Simulation summary

When VS2 (space group P6_3mc, No. 186) is calculated with r²SCAN+rVV10, the interband contribution to ε2 at 3 eV is 5.4 and the interband contribution to ε2 at 5 eV is 10.

When ordered ScIn0.2Ga0.8 (space group P4/mmm, No. 123) is calculated with DFT (r2SCAN), the L* is 80, the redness (a*) is 0.00, the CIELAB b* (+ yellow, − blue) is 1 and the CIE 1976 a,b chroma is 1.

When Zr2Ag (space group P4/nmm) is calculated with DFT (r2SCAN), the unscreened Drude plasma energy is 4.22 eV, the minimum principal-axis bare plasma energy ħω_p,min is 3.46 eV, the lowest volume plasmon energy Ep is 14.79 eV, the solar absorptivity of the opaque material is 40 %, the daylight transmittance of a 10 nm film is 21 % and the spectral extent of optical hyperbolicity is 0.00 eV.

We ran r²SCAN+U on ZnCo2O4 (space group Fd-3m) and found that its m*_DOS (electrons) is 3.0 m_e, its effective density of states in the conduction band at room temperature is 1.3e+20 cm^-3, its energy of the next conduction band above the lowest one is 0.00 eV, its hole effective mass mh* is 4.6 m_e, its density-of-states mass md* for holes is 17 m_e and its effective valence band density of states (300 K) is 1.8e+21 cm^-3.

When Ba6EuCl2F12 (space group P-6) is calculated with DFT (r2SCAN), the Cl 3p electron count per atom (filled states) is 5.7, the VBM-referenced center of mass of the occupied Cl 3p partial DOS is -5.81 eV, the F 2p electron count per atom (filled states) is 5.7 and the VBM-referenced center of mass of the occupied F 2p partial DOS is -6.93 eV.

When KAgHgBr5 (space group C2/c) is calculated with r²SCAN+rVV10, the K 3p electron count per atom (filled states) is 6.0, the normalized first moment of the occupied K 3p projected density of states about EF is -12.53 eV, the Ag 4d electron count per atom (filled states) is 9.6, the normalized first moment of the occupied Ag 4d projected density of states about EF is -3.44 eV, the Hg 5d electron count per atom (filled states) is 10 and the normalized first moment of the occupied Hg 5d projected density of states about EF is -6.14 eV.

When Ca5Sn2P6 (space group Pbam, No. 55) is calculated with DFT (r2SCAN), the linear pressure coefficient of Eg is -3.4 meV/GPa, the calculated dE_g/d ln V is 0.18 eV, the calculated slope of the minimum direct gap vs. ln(V/V0) is -0.74 eV and the bulk modulus B is 54.2 GPa.

When BaGa(BO3)F2 (space group P6_3/m, No. 176) is calculated with r²SCAN shifted to the HSE06 gap, the n(0) is 1.65, the ε_inf is 2.73, the index of refraction at 589 nm is 1.67, the zero-frequency electronic birefringence Δn(0) is 0.044, the birefringence value (Δn) at λ = 589 nm is 0.046 and the νd is 76.

We ran r²SCAN+rVV10 on Ba5Al2As6 (space group Pbam, No. 55) and found that its K/G is 1.52, its longitudinal sound velocity is 4.00 km/s, its shear sound velocity is 2.37 km/s, its mean sound speed is 2.62 km/s, its θ_Debye is 250 K and its theoretical minimum κL is 0.50 W/m-K.

When KPaTe2 (space group R-3m, No. 166) is calculated with hybrid DFT (HSE06), the calculated energy band gap is 0.00 eV.

We ran DFT (r2SCAN) on La3PdGa3Ge2 (space group P-62m, No. 189) and found that its Ge 4p electron count per atom (filled states) is 2.7 and its normalized first moment of the occupied Ge 4p projected density of states about EF is -2.24 eV.

We ran hybrid DFT (HSE06) on Pr6RuBr10 (space group P-1, No. 2) (remark: 4f levels left out) and found that its calculated energy band gap is 0.66 eV.

When Y2Pt3CuSi4 (space group P-4m2, No. 115) is calculated with DFT (r2SCAN), the ħω_p is 5.23 eV, the root-mean-square Fermi velocity is 7.26 ×10⁵ m/s, the ρ0 × λ is 13.2 ×10⁻¹⁶ Ω m², the minimum unscreened plasma frequency is 4.23 eV, the Drude plasma energy (maximum over directions) is 5.67 eV and the resistivity–mean free path product along the best axis is 11.3 ×10⁻¹⁶ Ω m².

When Sr2MnCrN4 (space group Pmmn) is calculated with DFT (r2SCAN), the avg. Bader vol. (Sr) is 17.1 Å3, the avg. Bader vol. (Mn) is 13.1 Å3, the avg. Bader vol. (Cr) is 8.0 Å3 and the avg. Bader vol. (N) is 15.6 Å3.

When Zr3Tc2Au (space group P4/mmm) is calculated with DFT (r2SCAN), the unscreened Drude plasma energy is 4.67 eV, the minimum principal-axis bare plasma energy ħω_p,min is 4.47 eV, the lowest volume plasmon energy Ep is 12.16 eV, the solar absorptivity of the opaque material is 44 %, the daylight transmittance of a 10 nm film is 19 % and the spectral extent of optical hyperbolicity is 0.00 eV.

When Cs2Ni3F8 (space group C2/m, No. 12) is calculated with r²SCAN+U, the distance to the convex hull is 50 meV per atom and the mass density is 4.43 g/cm^3.

We ran DFT (r2SCAN) on Y4Ga12Al (space group Im-3m, No. 229) and found that its Re(ε) at 633 nm is -17 and its dielectric loss factor ε″ at 633 nm wavelength is 32.

When ZnAl4S7 (space group Pmn2_1, No. 31) is calculated with r²SCAN+rVV10, the mean atomic volume is 24.1 Å³ per atom.

When NaLiTiN2 (space group C2/m, No. 12) is calculated with DFT (r2SCAN), the b-axis hole effective mass is 0.59 m_e, the mh* at 19° from [101] is 4.1 m_e and the mh* at 5° from [10−1] is 44 m_e.

When Ba2MnInSe5 (space group Cmc2_1, No. 36) is calculated with r²SCAN+rVV10, the resistivity–mean free path product along the worst axis is 573 ×10⁻¹⁶ Ω m² and the transport spin polarisation is 100 %.

When Sr2ZnAl2 (space group C2/m, No. 12) is calculated with DFT (r2SCAN), the Sr 4d projected DOS at the Fermi level (states/eV per Sr atom) is 0.57, the Zn 3d projected DOS at the Fermi level (states/eV per Zn atom) is 0.011 and the Al 3p projected DOS at the Fermi level (states/eV per Al atom) is 0.70.

When CrIrF6 (space group R-3, No. 148) is calculated with r²SCAN+U shifted to the HSE06 gap, the refractive index at 589 nm (E ⊥ c) is 1.82 and the RI at 589 nm (along c) is 1.86.

When SrMg14NiO16 (space group P4/mmm, No. 123) is calculated with hybrid DFT (HSE06), the calculated energy band gap is 4.65 eV.

We ran DFT (r2SCAN) on Li2Si (space group R-3m) and found that its DOS at EF is 0.17 per eV per atom.

We ran DFT (r2SCAN) on Nb4Mo5 (space group P-3m1, No. 164) and found that its mean atomic volume is 16.6 Å³ per atom.

When GdC6N9 (space group Cmcm, No. 63) is calculated with DFT (r2SCAN), the N 2p electron count per atom (filled states) is 3.7 and the VBM-referenced center of mass of the occupied N 2p partial DOS is -3.48 eV.

When CsNO3 (space group Pmmn) is calculated with hybrid DFT (HSE06), the calculated energy band gap is 5.23 eV.

When MgCd2S3 (space group Imm2, No. 44) is calculated with DFT (r2SCAN), the elastic stiffness C44 is 27.5 GPa, the elastic stiffness C55 is 27.5 GPa and the elastic stiffness C66 is 10.1 GPa.

We ran DFT (r2SCAN) on KLi6BiO6 (space group R-3m) and found that its elastic stiffness C11 is 152 GPa, its elastic stiffness C12 is 66.4 GPa, its elastic stiffness C13 is 44.9 GPa, its elastic stiffness C33 is 190 GPa, its elastic stiffness C44 is 50.4 GPa and its elastic stiffness C14 is 17.2 GPa.

We ran DFT (r2SCAN) on Y4Cu2ZnAl (space group R-3m) and found that its wavelength of the dip in reflectivity is 420 nm and its R at the reflectance dip is 41 %.

We ran DFT (r2SCAN) on V (space group Pm-3n) and found that its V 3d projected DOS at the Fermi level (states/eV per V atom) is 0.68.

When Ru4CuGa5 (space group P4/mmm, No. 123) is calculated with DFT (r2SCAN), the interband contribution to ε2 at 0.5 eV is 82, the interband contribution to ε2 at 0.75 eV is 26, the interband contribution to ε2 at 1 eV is 16, the interband contribution to ε2 at 1.25 eV is 13, the interband contribution to ε2 at 1.5 eV is 9.1 and the interband contribution to ε2 at 2 eV is 11.